Computed values

Compound & Theory & Remark & Result \\
\hline
amorphous 31.6La$_2$O$_3$–57.9HfO$_2$–10.5ZrO$_2$ (mol%) & r2SCAN+rVV10 & a learned potential made the glass & harmonic heat capacity (100 K) 0.143 J/(g K); harmonic heat capacity (150 K) 0.206 J/(g K); harmonic heat capacity (200 K) 0.252 J/(g K); harmonic heat capacity (250 K) 0.284 J/(g K); harmonic heat capacity (300 K) 0.307 J/(g K); harmonic heat capacity (400 K) 0.334 J/(g K) \\
a-SiO$_{0.819}$N$_{0.787}$ & r2SCAN+rVV10 & a learned potential made the glass & harmonic heat capacity (500 K) 0.962 J/(g K); harmonic heat capacity (600 K) 1.03 J/(g K) \\
a-Si$_{26}$Te$_{74}$ & r2SCAN+rVV10 & a learned potential made the glass & harmonic heat capacity (500 K) 0.239 J/(g K); harmonic heat capacity (600 K) 0.241 J/(g K) \\
amorphous 66.7HfO$_2$–33.3Sc$_2$O$_3$ (mol%) & r2SCAN+rVV10 & a learned potential made the glass & harmonic heat capacity (100 K) 0.144 J/(g K); harmonic heat capacity (150 K) 0.225 J/(g K); harmonic heat capacity (200 K) 0.290 J/(g K); harmonic heat capacity (250 K) 0.338 J/(g K); harmonic heat capacity (300 K) 0.372 J/(g K); harmonic heat capacity (400 K) 0.415 J/(g K) \\